Calculated properties

* CdIn$_{4}$Sb$_{4}$Se [R3m, rhombohedral]: r²SCAN+rVV10 largest frequency gap in the phonon band structure 10 cm-1
* Cl$_{7}$SeTi$_{3}$ [P3, trigonal]: r²SCAN+U+rVV10 largest frequency gap in the phonon band structure 7 cm-1
* In$_{2}$Se$_{3}$TeZn [P1, triclinic]: r²SCAN+rVV10 largest frequency gap in the phonon band structure 19 cm-1
* BiCa$_{2}$O$_{5}$Zn [Cmc2$_{1}$, orthorhombic]: r2SCAN largest frequency gap in the phonon band structure 8 cm-1